Computed values

When LiGaSTe [P3m1] is calculated with rev-vdW-DF2, the formation energy per atom is -0.44 eV per atom.
When W3MoO12 (tungsten molybdenum oxide) [I4mm, tetragonal] is calculated with SCAN, the median optical transition energy is 4.614 eV.
We ran DFT-PBEsol on intermetallic Cu3Co4Ru [Cm, monoclinic] and found that its net magnetic moment μ is 0.84 Bohr magnetons per atom.
We ran GFN1-xTB (tight binding) on SiGe7 [P-4m2, tetragonal] and found that its shear modulus (VRH average) is 34.94 GPa, its VRH Young's modulus is 89.79 GPa, its C11 is 120.4 GPa, its C12 is 38.02 GPa, its C13 is 51.49 GPa and its C33 is 103.6 GPa.
When C2H7N3O2 [P-1] (at 4 GPa) is calculated with HSE06+D3(BJ), the electron effective mass m* is 2.68 mₑ.
We ran rigid-ion Morse (force field) on Li4CrFe3O8 (lithium chromium iron oxide) [P2/m, monoclinic] (under biaxial strain of -2.4% in the (001) plane) and found that its ΔE vs. the undeformed cell is 13.27 meV per atom and its mean in-plane stress σ_∥ (positive = tensile) is -10.66 GPa.
When GaBiSe4 (gallium bismuth selenide) [Cmmm, orthorhombic] is calculated with DFT-HSE06, the density of states N(E) averaged over approximately E_F ± 0.2 eV is 0.585 states/eV per atom.
We ran DFT-r2SCAN on CoNiS3 [R-3] and found that its atomic volume is 14.3 Å3/atom.